Computed values

Compound  System  Theory  Remark  Specific resistance added to the clean boundary's [fΩ m²]  Specific resistance [fΩ m²]  Mean electron reflection probability [%]  Landauer conductance per area [×10¹⁵ S/m²]
Si solute at a symmetric Σ11 (332)/[1$\bar{1}$0] tilt boundary in BCC Mo  substitutional solute on the Mo site, 1.07 atoms nm⁻²  LAK + Landauer transport  the same calculation in r2SCAN missed its lab check on pure metals' clean boundaries; may not be converged  -0.072  0.885  50.6  0.5718